DFT results

* TbPbRbCl6 (space group P-31c, No. 163): r²SCAN+rVV10 Tb–Cl nearest-neighbor distance 2.65 Å, Pb–Cl nearest-neighbor distance 2.88 Å, Rb–Cl nearest-neighbor distance 3.24 Å
* Zr8Co2RhCu (space group C222): r2SCAN Zr–Co nearest-neighbor distance 2.73 Å, Co–Cu nearest-neighbor distance 2.74 Å, Co–Rh nearest-neighbor distance 2.74 Å
* NaLuSe2O8 (space group C2/m, No. 12): r2SCAN Se–O nearest-neighbor distance 1.60 Å, Lu–O nearest-neighbor distance 2.17 Å, Na–O nearest-neighbor distance 2.35 Å
* CaAgNaBr4 (space group Imma, No. 74): r²SCAN+rVV10 Ag–Br nearest-neighbor distance 2.65 Å, Ca–Br nearest-neighbor distance 2.86 Å, Na–Br nearest-neighbor distance 2.88 Å
* Ti3Si (space group I-4, No. 82): r2SCAN Ti–Si nearest-neighbor distance 2.56 Å
* RuLa3 (space group Pnma, No. 62): r2SCAN La–Ru nearest-neighbor distance 2.50 Å
* KU2(PO4)3 (space group R-3c): r²SCAN+U P–O nearest-neighbor distance 1.54 Å, U–O nearest-neighbor distance 2.24 Å, K–O nearest-neighbor distance 2.87 Å
* PdY4PSe2 (space group P2/m, No. 10): r2SCAN Y–P nearest-neighbor distance 2.80 Å, Y–Pd nearest-neighbor distance 2.83 Å, Y–Se nearest-neighbor distance 2.92 Å
* InNa3P2 (space group P2_1/c, No. 14): r2SCAN In–P nearest-neighbor distance 2.59 Å, Na–P nearest-neighbor distance 2.80 Å
* Ag4SF3 (space group P2/c, No. 13): r2SCAN Ag–F nearest-neighbor distance 2.37 Å, Ag–S nearest-neighbor distance 2.50 Å
* K2CaThS4 (space group P2/m): r²SCAN+rVV10 Th–S nearest-neighbor distance 2.76 Å, Ca–S nearest-neighbor distance 2.86 Å, K–S nearest-neighbor distance 3.15 Å
* Pd2Cu3 (space group P4/mmm): r2SCAN minimum Cu–Cu interatomic distance 2.47 Å, Pd–Cu nearest-neighbor distance 2.57 Å
* CaGa2Te4 (space group Cccm): r²SCAN+rVV10 Ga–Te nearest-neighbor distance 2.62 Å, Ca–Te nearest-neighbor distance 3.35 Å
* Sc3Ag2Zn (space group P4/mmm): r2SCAN Sc–Zn nearest-neighbor distance 2.89 Å, Sc–Ag nearest-neighbor distance 2.94 Å
* CoZnRbCs5O5 (space group Cm, No. 8): r²SCAN+U+rVV10 Co–O nearest-neighbor distance 1.82 Å, Zn–O nearest-neighbor distance 1.88 Å, Cs–O nearest-neighbor distance 2.79 Å, Rb–O nearest-neighbor distance 2.84 Å
* Sr3Sb4 (space group Fdd2, No. 43): r²SCAN+rVV10 minimum Sb–Sb interatomic distance 2.86 Å, Sr–Sb nearest-neighbor distance 3.38 Å
* RuZr4Hf (space group C2/m, No. 12): r2SCAN Zr–Ru nearest-neighbor distance 2.65 Å, Hf–Ru nearest-neighbor distance 3.00 Å
* RhNaCs2Cl6 (space group Fm-3m, No. 225): r²SCAN+rVV10 Rh–Cl nearest-neighbor distance 2.36 Å, Na–Cl nearest-neighbor distance 2.74 Å, Cs–Cl nearest-neighbor distance 3.61 Å
* C18H15NO2 (space group P-1, No. 2): r²SCAN+rVV10 C–H nearest-neighbor distance 1.08 Å, C–O nearest-neighbor distance 1.22 Å, minimum C–C interatomic distance 1.36 Å, C–N nearest-neighbor distance 1.39 Å
* Pt4Mn (space group I4/m, No. 87): r2SCAN minimum Pt–Pt interatomic distance 2.74 Å, Mn–Pt nearest-neighbor distance 2.75 Å
* Ag3IF3 (space group C2/m): r2SCAN Ag–F nearest-neighbor distance 2.29 Å, Ag–I nearest-neighbor distance 2.84 Å
* Cr2Sr2OSe2F2 (space group I4/mmm, No. 139): r2SCAN Cr–O nearest-neighbor distance 2.04 Å, Sr–F nearest-neighbor distance 2.48 Å, Cr–Se nearest-neighbor distance 2.75 Å
* TaTiCAs (space group P6_3mc, No. 186): r2SCAN Ti–C nearest-neighbor distance 2.19 Å, Ta–C nearest-neighbor distance 2.22 Å, Ti–As nearest-neighbor distance 2.61 Å
* Hg2SnBr6 (space group P-1): r²SCAN+rVV10 Hg–Br nearest-neighbor distance 2.51 Å, Sn–Br nearest-neighbor distance 2.93 Å
* ZrNAt (space group Pmmn, No. 59): r²SCAN+rVV10 Zr–N nearest-neighbor distance 2.15 Å, Zr–At nearest-neighbor distance 3.06 Å
* AgLiTeCl6 (space group P-31c, No. 163): r²SCAN+rVV10 Li–Cl nearest-neighbor distance 2.54 Å, Te–Cl nearest-neighbor distance 2.56 Å, Ag–Cl nearest-neighbor distance 2.72 Å
* NbCuO3 (space group P2_1/c, No. 14): r2SCAN Nb–O nearest-neighbor distance 1.88 Å, Cu–O nearest-neighbor distance 1.94 Å
* AlIrRuCr (space group F-43m, No. 216): r2SCAN Cr–Ir nearest-neighbor distance 2.59 Å, Cr–Ru nearest-neighbor distance 2.59 Å, Ru–Al nearest-neighbor distance 2.59 Å
* Pt2ZrY2 (space group P4/mbm, No. 127): r2SCAN Zr–Pt nearest-neighbor distance 2.73 Å, Y–Pt nearest-neighbor distance 2.96 Å
* Ti3C2S (space group P6_3/mmc, No. 194): r2SCAN Ti–C nearest-neighbor distance 2.11 Å, Ti–S nearest-neighbor distance 2.51 Å
* Ge7Si9 (space group Pm): r2SCAN minimum Si–Si interatomic distance 2.35 Å, Ge–Si nearest-neighbor distance 2.39 Å
* C22H32N8O10PtS4 (space group P-1, No. 2): r²SCAN+rVV10 Pt–S nearest-neighbor distance 2.32 Å